{"formula": "α-quartz silicon dioxide", "sg": "P3221", "case": "complex of a Ga-for-Si substitution and a N-for-O substitution, in its lowest form at each charge", "xc": "r²SCAN", "remark": "the supercell may bias an open shell's anisotropy; not checked against measurements", "formation energy sensitivity to equibiaxial tensile strain in the (001) plane for the defect with charge 0, ∂E_form/∂ε [meV/%]": -65, "lowest slope of formation energy vs. tensile strain among defect orientations, uniaxial stress along [100], charge 0 [meV/%]": -54, "dE_f/dε for uniaxial stress ∥ [100] (ε > 0 in tension, q = 0, max. over orientations) [meV/%]": 4}